IrPtGe2 in P21/m; DFT (PBEsol) (remark: without LO-TO splitting); highest zone-center phonon frequency: 266 cm⁻¹